Simulation summary

Task: estimate the HSE06 result for orthorhombic Mg5S3SeTe in No. 44 (sheared by +6.75% between the [100] and [010] axes).
Answer: calculated minimum direct band gap 2.793 eV, E_strain 4.383 meV per atom and stress in shear 0.825 GPa

Task: estimate the PBEsol result for tetragonal Cu2HgSiS4 in No. 121.
Answer: E_form -0.4 eV per atom